At the SevenNet-l3i5 (machine-learned potential) level, Zr₅Al₂C₃ (zirconium aluminum carbide) (R3̄m) shows a wavenumber of the lowest-lying optical phonon at the Brillouin zone centre (negative if imaginary) of 53.40 cm^-1.